DFT results

formula & space group & functional & theoretical least direct gap [eV] & theoretical band gap with spin-orbit coupling [eV] \\
\hline
RbInZrF$_{6}$ & P$\bar{3}$1c & HSE06 hybrid DFT & 3.27 & 3.26 \\